## AuYSi2 (Cmcm)
r2SCAN results
interband ε2 (0.5 eV): 55
interband ε2 (0.75 eV): 39
interband ε2 (1 eV): 33
interband ε2 (1.25 eV): 28
interband ε2 (1.5 eV): 24
interband ε2 (2 eV): 21